| Formula | Case | Method | Remark | Estimated outward kinetic energy of the ejected HfCl2O after a recoil of 10.42 eV [eV] |
|---|---|---|---|---|
| rearranged form of bare monoclinic HfO2(001), then modified (O replaced by 2 Cl: 5.7 per nm²) | recoil ejection of HfCl from the surface, kick along the outward normal to the group HfCl as a whole, which has 2 Hf-O and 3 Hf-Cl bonds to the surface and whose Hf lies 2.26 Å below the highest atom, 1.06 nm² cell at 0 K | r²SCAN molecular dynamics | not checked against measurements; may be off, as the trajectory didn't conserve energy well | 0.06 |